PBEsol run on CaZnTa2N2O4 (I-42m) finished: ΔH_mix relative to CaTaNO2 (I4/mcm) and ZnTaNO2 (I4/mcm) = -5.006 meV per atom
r2SCAN50 run on CaZn3Ta4N4O8 (P-42m) (remark: doubtful: it includes the strain energy of another functional's geometry) finished: ΔH_mix relative to CaTaNO2 (I4/mcm) and ZnTaNO2 (I4/mcm) = 4.407 meV per atom